First-principles data

crystal	method	remark	result
CaSnO$_{3}$/NaSbO$_{3}$ heterojunction grown on NdGaO$_{3}$(001)	a dielectric-dependent hybrid+SOC	-	VBO (CaSnO$_{3}$ − NaSbO$_{3}$) 0.211 eV; calculated energy gap of CaSnO$_{3}$ 5.32 eV; calculated energy gap of NaSbO$_{3}$ 3.60 eV
AgTaO$_{3}$/Y$_{0.5}$La$_{0.5}$ScO$_{3}$ heterojunction grown on SrZr$_{0.25}$Ti$_{0.75}$O$_{3}$(001)	a dielectric-dependent hybrid+SOC	-	VBO (AgTaO3 − Y0.5La0.5ScO3) 0.676 eV; calculated energy gap of AgTaO$_{3}$ 3.28 eV; calculated energy gap of Y0.5La0.5ScO3 6.35 eV
Ge/GaSb$_{0.25}$As$_{0.75}$ heterojunction grown on Ge(110)	HSE06+SOC	-	VBO (Ge − GaSb0.25As0.75) 0.194 eV; calculated energy gap of Ge 0.716 eV; calculated energy gap of GaSb0.25As0.75 0.961 eV
GaSb$_{0.6875}$P$_{0.3125}$/Si$_{0.09375}$Ge$_{0.78125}$Sn$_{0.125}$ heterojunction grown on In$_{0.35}$Ga$_{0.65}$As(110)	HSE06+SOC	-	VBO (GaSb0.6875P0.3125 − Si0.09375Ge0.78125Sn0.125) -0.0941 eV; calculated energy gap of GaSb0.6875P0.3125 0.865 eV; calculated energy gap of Si$_{0.09375}$Ge$_{0.78125}$Sn$_{0.125}$ 0.361 eV
AlN/Al0.625Ga0.375N on Al0.625Ga0.375N(0001)	HSE06+SOC	this method failed a lab check: barrier for holes	VBO (AlN − Al$_{0.625}$Ga$_{0.375}$N) -0.196 eV
NaSbO3/PbTiO3 on SrTiO3(001)	a dielectric-dependent hybrid+SOC	-	VBO (NaSbO$_{3}$ − PbTiO$_{3}$) -1.96 eV; calculated energy gap of NaSbO$_{3}$ 3.31 eV; calculated energy gap of PbTiO$_{3}$ 2.41 eV